Simulation summary

We ran optB88-vdW//rev-vdW-DF2 on the reaction Al(CH3CH(CH2)CH3)(Me-amd)* → Al(CH3CH(CH2)CH3)* + Me-amd* on Al/Co-terminated CoAl(110) (Me-amd: N,N'-dimethylacetamidinate) (remark: the same calculation in rev-vdW-DF2 missed its lab check) and found that its reaction barrier measured from the adsorbed reactant is 0.26 eV.
When the elementary step C₂H₆* → 2CH₃* on the Ir(211) surface is calculated with rev-vdW-DF2 (remark: this method missed its lab check), the reaction barrier measured from the adsorbed reactant is 1.40 eV and the transition-state level on the energy profile, with the gas-phase reactant as zero is 1.01 eV.
When Mo(CH₃C(CH₂)(CH₃)N)((CH₃)₃CN) dissociation to Mo((CH₃)₃CN) + CH₃C(CH₂)(CH₃)N (all species adsorbed on Mo(110)) is calculated with r2SCAN+rVV10//rev-vdW-DF2 (remark: the same calculation in rev-vdW-DF2 missed its lab check; a ligand is bound by another atom than usual; the saddle has no imaginary mode on a rigid slab; the barrier may be too low, as DFT didn't follow the whole path), the reaction barrier measured from the adsorbed reactant is 0.95 eV.
We ran rev-vdW-DF2 on the dissociation of adsorbed HCOOH into adsorbed HCOO and H on Ru(0001) with 1.3 preadsorbed ethylbenzene molecules per nm² (1.59 nm² cell, PhEt: ethylbenzene) (remark: this method missed its lab check on clean surfaces' barriers) and found that its reaction barrier measured from the adsorbed reactant is 0.20 eV and its reverse activation energy relative to the separately adsorbed products is 1.44 eV.
We ran RPBE//rev-vdW-DF2 on the reaction CH2OH* → CH2* + OH* on Ni(111) and found that its reaction barrier measured from the adsorbed reactant is 0.66 eV.
We ran r2SCAN+rVV10//rev-vdW-DF2 on the reaction chain-C6* → CCCC* + C2* on Si-terminated MnP-type RhSi(011) (axes b < a < c) (chain-C6: a chain of bare carbon atoms) (remark: the same calculation in rev-vdW-DF2 missed its lab check) and found that its reaction barrier measured from the adsorbed reactant is 1.90 eV.
When the reaction SiCl3OCH(CH3)2* → CH3CH(CH3)O* + SiCl3* on Si-terminated C49-TiSi2(021) (axes a < c < b) is calculated with r2SCAN+rVV10//rev-vdW-DF2 (remark: the same calculation in rev-vdW-DF2 missed its lab check; a lower path, on which other bonds change too, may exist), the reaction barrier measured from the adsorbed reactant is 1.50 eV and the transition-state level on the energy profile, with the gas-phase reactant as zero is 0.95 eV.
We ran rev-vdW-DF2 on the dissociation of adsorbed CH₃CCHC(CH₂)O into adsorbed CH₃CCHCCH₂ and O on the Ni/Si-terminated NiSi(111) surface (remark: this method missed its lab check) and found that its reaction barrier measured from the adsorbed reactant is 1.13 eV.
We ran RPBE//rev-vdW-DF2 on the reaction CHNH* → CNH* + H* on Si-terminated Mo3Si(110) and found that its reaction barrier measured from the adsorbed reactant is 1.10 eV.
We ran optB88-vdW//rev-vdW-DF2 on the reaction CH3CH(C)NC(CH3)NCH(CH)CH3* → CH3CH(CH)NC(CH3)N* + CH3CHC* on Co(0001) (remark: the same calculation in rev-vdW-DF2 missed its lab check) and found that its reaction barrier measured from the adsorbed reactant is 0.62 eV.
When the reaction Ti(HN(CH3)2)(N(CH3)2)(NH)* → Ti(N(CH3)2)(NH)* + HN(CH3)2* on N/Ti-terminated TiN(100) is calculated with r2SCAN+rVV10//rev-vdW-DF2 (remark: the same calculation in rev-vdW-DF2 missed its lab check), the reaction barrier measured from the adsorbed reactant is 0.47 eV.
When *CH₂C → *CHC + *H on CoSi₂(111) (Si-terminated) is calculated with r2SCAN+rVV10//rev-vdW-DF2 (remark: the same calculation in rev-vdW-DF2 missed its lab check), the reaction barrier measured from the adsorbed reactant is 0.92 eV.
When the reaction MoBr* → Mo* + Br* on Si-terminated tetragonal MoSi2(112) precovered with 7.3 Si per nm² (1.24 nm² cell) is calculated with rev-vdW-DF2 (remark: this method missed its lab check on clean surfaces' barriers; the search may have missed a lower arrangement of the layer; only an estimate, as no saddle converged), the reaction barrier measured from the adsorbed reactant is 0.33 eV and the TS energy shift, covered minus clean surface, gas-referenced is -0.58 eV.
We ran rev-vdW-DF2 on the reaction CCCC* → CCC* + C* on Al-terminated RuAl(100) (remark: this method missed its lab check) and found that its reaction barrier measured from the adsorbed reactant is 2.00 eV.
When the reaction Ru(CH3NC(CH3)NCH2)(Me-amd)(CO)2* → Ru(Me-amd)(CO)2* + CH3NC(CH3)NCH2* on Ru/Si-terminated CsCl-type RuSi(110) (Me-amd: N,N'-dimethylacetamidinate) is calculated with rev-vdW-DF2 (remark: this method missed its lab check), the reaction barrier measured from the adsorbed reactant is 0.93 eV.
When the Rh(111) surface reaction AlH(N(CH₃)₃) → AlH + N(CH₃)₃ (all species adsorbed) is calculated with r2SCAN+rVV10//rev-vdW-DF2 (remark: the same calculation in rev-vdW-DF2 missed its lab check; the slab's lower magnetic state isn't used), the reaction barrier measured from the adsorbed reactant is 1.40 eV.